Simulation summary

## Be₂SiO₄ (No. 122), temperature: 300, grain: 20
r2SCAN meta-GGA results
lattice thermal conductivity along c at 300 K by the Boltzmann equation in r2SCAN: 84.28 W/(m K)

## OsSi₂S₂ (No. 14), temperature: 300
r2SCAN meta-GGA results
lattice thermal conductivity along c at 300 K by the Boltzmann equation in r2SCAN: 22.45 W/(m K)

## zircon-type LuVO₄ (No. 141), temperature: 300
r2SCAN meta-GGA results
lattice thermal conductivity along c at 300 K by the Boltzmann equation in r2SCAN: 7.53 W/(m K)
observed: thermal conductivity = 8 W/(m K) (single crystal, along c, undoped, approximate literature average)

## Rb4NbInP4 (I222), temperature: 300
r2SCAN meta-GGA results
lattice thermal conductivity along c at 300 K by the Boltzmann equation in r2SCAN: 1.87 W/(m K)

## Zn₂BiSb₃ (No. 76), temperature: 300
r2SCAN meta-GGA results
lattice thermal conductivity along c at 300 K by the Boltzmann equation in r2SCAN: 3.59 W/(m K)

## LiTiRhSi (F-43m), temperature: 300
r2SCAN meta-GGA results
lattice thermal conductivity along c at 300 K by the Boltzmann equation in r2SCAN: 20.97 W/(m K)

## HgCd₃Sb₃As₂P₃ (No. 4)
r2SCAN meta-GGA results
lattice thermal conductivity along c at 300 K by the Boltzmann equation in r2SCAN: 2.12 W/(m K)

## orthorhombic ZnGeN₂ (No. 33), temperature: 300
r2SCAN meta-GGA results
lattice thermal conductivity along c at 300 K by the Boltzmann equation in r2SCAN: 67.84 W/(m K)

## In2AsP (P-4m2), temperature: 300
r²SCAN+rVV10 results
lattice thermal conductivity along c at 300 K by the Boltzmann equation in r2SCAN: 36.08 W/(m K)

## zinc-blende MgSe (No. 216), temperature: 300
r2SCAN meta-GGA results
lattice thermal conductivity along c at 300 K by the Boltzmann equation in r2SCAN: 26.85 W/(m K)

## Ag₂ZnSiTe₄ (No. 121), temperature: 300
r2SCAN meta-GGA results
lattice thermal conductivity along c at 300 K by the Boltzmann equation in r2SCAN: 1.06 W/(m K)

## Ag₄Bi₂O₅ (No. 52), temperature: 300
r²SCAN+rVV10 results
lattice thermal conductivity along c at 300 K by the Boltzmann equation in r2SCAN: 0.89 W/(m K)

## Cs₄In₂BiSb₃ (No. 63), temperature: 300
r²SCAN+rVV10 results
lattice thermal conductivity along c at 300 K by the Boltzmann equation in r2SCAN: 0.27 W/(m K)

## MgTiN2 (I-42d), temperature: 300
r²SCAN+rVV10 results
lattice thermal conductivity along c at 300 K by the Boltzmann equation in r2SCAN: 68.30 W/(m K)

## RbNaAl2Bi2Sb6 (Pmn21), temperature: 300
r²SCAN+rVV10 results
lattice thermal conductivity along c at 300 K by the Boltzmann equation in r2SCAN: 0.42 W/(m K)

## Rb₈AuIn₁₁ (No. 167), temperature: 300
r2SCAN meta-GGA results
lattice thermal conductivity along c at 300 K by the Boltzmann equation in r2SCAN: 0.20 W/(m K)